DFT results

We ran r²SCAN on cleavage on the (210) plane of Mo (Im-3m) (fracture between adjacent planes of atoms initially 0.70 Å apart) (remark: r2SCAN probably overstates the clean faces' magnetism) and found that its traction at a rigid opening displacement of 0.15 Å is 20.4 GPa, its traction at a rigid opening displacement of 0.3 Å is 32.8 GPa, its traction at a rigid opening displacement of 0.45 Å is 39.2 GPa, its traction at a rigid opening displacement of 0.6 Å is 41.3 GPa, its traction at a rigid opening displacement of 0.8 Å is 39.8 GPa and its traction at a rigid opening displacement of 1.05 Å is 34.9 GPa.

When cleavage on the (101) plane of PdSi (Pnma) (MnP-type structure, axes b < a < c, cut between atomic planes 0.85 Å apart, with Si outermost on both sides) is calculated with r²SCAN, the traction at a rigid opening displacement of 1.4 Å is 10.3 GPa, the traction at a rigid opening displacement of 1.9 Å is 4.45 GPa, the traction at a rigid opening displacement of 2.6 Å is 1.63 GPa and the traction at a rigid opening displacement of 3.6 Å is 0.46 GPa.

When cleavage through a sheet of Mo on Ir sites in the (111) plane of Ir (Fm-3m) (Mo coverage 3.91 atoms nm⁻² or 1 per 4 primitive 1×1 cells, no net cell charge, cleavage through a 2.22 Å interlayer gap) is calculated with r²SCAN, the traction at a rigid opening displacement of 0.25 Å is 37.6 GPa, the traction at a rigid opening displacement of 0.45 Å is 43.8 GPa, the traction at a rigid opening displacement of 0.65 Å is 40.6 GPa, the traction at a rigid opening displacement of 0.9 Å is 32.3 GPa, the traction at a rigid opening displacement of 1.4 Å is 16.5 GPa and the traction at a rigid opening displacement of 2.2 Å is 4.61 GPa.

When cleavage on the (0001) plane of Bi₂Te₃ (R-3m) (tetradymite structure, symmetric Te/Te termination, planes 2.97 Å apart at the cut) is calculated with r²SCAN+rVV10, the traction at a rigid opening displacement of 1.05 Å is 1.19 GPa, the traction at a rigid opening displacement of 1.4 Å is 1.06 GPa, the traction at a rigid opening displacement of 1.9 Å is 0.77 GPa, the traction at a rigid opening displacement of 2.6 Å is 0.47 GPa and the traction at a rigid opening displacement of 3.6 Å is 0.24 GPa.

We ran r²SCAN on cleavage on the (10-11) plane of VSi₂ (P6₂22) (C40 structure, corrugated cleavage plane with the two sides interlocking by 0.03 Å, Si-terminated on both sides) (remark: r2SCAN probably overstates the clean faces' magnetism; this cut was chosen for its relaxed work, and a flat one may break fewer bonds) and found that its traction at a rigid opening displacement of 1.4 Å is 17.6 GPa, its traction at a rigid opening displacement of 1.9 Å is 6.35 GPa, its traction at a rigid opening displacement of 2.6 Å is 2.87 GPa and its traction at a rigid opening displacement of 3.6 Å is 1.16 GPa.

We ran r²SCAN on cleavage through a sheet of interstitial F in the (100) plane of Cu (Fm-3m) (F coverage 3.92 atoms nm⁻² or 1 per 4 primitive 1×1 cells, no net cell charge, cleavage through a 1.79 Å interlayer gap) and found that its traction at a rigid opening displacement of 2.2 Å is 2.58 GPa.

We ran r²SCAN on cleavage through a sheet of Pd on Mo sites in the (001) plane of MoSi₂ (I4/mmm) (C11b structure, 2.44 Pd per nm² or 1 per 4 primitive cells of the plane, charge-neutral cell, cleaved between atomic planes 1.33 Å apart, Si-terminated on both sides) and found that its traction at a rigid opening displacement of 0.25 Å is 25.2 GPa, its traction at a rigid opening displacement of 0.45 Å is 31.3 GPa, its traction at a rigid opening displacement of 0.53 Å is 31.7 GPa, its traction at a rigid opening displacement of 0.65 Å is 31.0 GPa, its traction at a rigid opening displacement of 0.9 Å is 26.4 GPa and its traction at a rigid opening displacement of 1.4 Å is 14.0 GPa.

When cleavage through a sheet of P on Si sites in the (111) plane of Si (Fd-3m) (Γ_P = 7.8 nm⁻² (1 per primitive 2D cell), cell charge q = 0, cleaved between atomic planes spaced by 2.36 Å) is calculated with r²SCAN, the traction at a rigid opening displacement of 0.25 Å is 17.0 GPa, the traction at a rigid opening displacement of 0.33 Å is 17.7 GPa, the traction at a rigid opening displacement of 0.45 Å is 16.3 GPa, the traction at a rigid opening displacement of 0.65 Å is 10.0 GPa, the traction at a rigid opening displacement of 0.9 Å is 6.54 GPa and the traction at a rigid opening displacement of 1.4 Å is 2.30 GPa.